Calculated properties

1. TaNbO5 in Pmm2, +1% uniaxial strain along [001], other dimensions held: SevenNet-0+D3(BJ) (machine-learned potential) (remark: doubtful) E(ε) − E(0) 1.506 meV per atom, stress along the uniaxial loading direction (positive for tension) 3.715 GPa
2. trinickel silicide (Ni3Si) in Pm-3m, #221, (001) biaxial strain, ε = +1%: PET-OMat-S (machine-learned potential) E(ε) − E(0) 2.131 meV per atom, average in-plane stress (σ_xx + σ_yy)/2 (tensile > 0) 3.125 GPa
3. Cd2SeTe in P3m1, #156, (11-20) biaxial strain, ε = -1%: LDA E(ε) − E(0) 1.456 meV per atom, average in-plane stress (σ_xx + σ_yy)/2 (tensile > 0) -0.680 GPa
4. SrBi2O4, sheet, +0.75% biaxial strain in its plane: PET-OMAD-S (machine-learned potential) E(ε) − E(0) 0.393 meV per atom, mean in-plane 2D stress (positive = tensile) 0.449 N/m
5. zinc-blende gallium antimonide in F-43m, #216, (001) biaxial strain, ε = -1%: LDA E(ε) − E(0) 1.560 meV per atom, average in-plane stress (σ_xx + σ_yy)/2 (tensile > 0) -0.916 GPa
6. Al2NAs in Pmn21, -1% uniaxial strain along [100]: PET-MAD-S 1.6 (machine-learned potential) E(ε) − E(0) 0.618 meV per atom, stress along the uniaxial loading direction (positive for tension) -1.323 GPa
7. ZrNiSi2 in Pmn21, +1.5% biaxial strain in the (100) plane: SevenNet-0 (machine-learned potential) E(ε) − E(0) 2.353 meV per atom, average in-plane stress (σ_xx + σ_yy)/2 (tensile > 0) 1.547 GPa
8. TiTa2W2Cr in C2/m, #12, uniaxially strained by +3.6% along [100]: SevenNet-l3i5 (machine-learned potential) E(ε) − E(0) 9.109 meV per atom, stress along the uniaxial loading direction (positive for tension) 5.044 GPa